Calculated properties

DFT-PBEsol run on Sc3AlN4 (space group Pm-3m) finished: highest phonon frequency at q = 0 for the cell used in the calculation = 563.5 cm-1, alloy formation enthalpy from the Fm-3m parent compounds ScN and AlN = 117.0 meV per atom